First-principles data

crystal & symmetry & method & bulk modulus B_0 [GPa] \\
\hline
orthorhombic La-Sc-Hf-Pt compound La2ScHfPt2 & Ibam, no. 72 & DFT (r2SCAN) & 86 \\
LaCuFeO4(O2) & P1 & r²SCAN+U & 71 \\